Simulation summary

[r²SCAN+rVV10//rev-vdW-DF2] the reaction Mo(N(CH3)2)2* → Mo(N(CH3)2)* + N(CH3)2* on Mo(111) (remark: this method puts whole depositions too far uphill): reaction energy with each species adsorbed separately = 0.01 eV
[HSE06-D3(BJ)//r²SCAN+rVV10] otherwise clean Si(111)-2×2 with adatoms, reaction H* + H* → H2(g) (recombinative desorption) at an adatom and the nearest rest atom (Ge-H and Ge-H), 1.54 nm² supercell (remark: not checked against measurements): energy of reaction to the separated products = 0.96 eV, reaction energy ΔE before by-product desorption, products adsorbed = 1.16 eV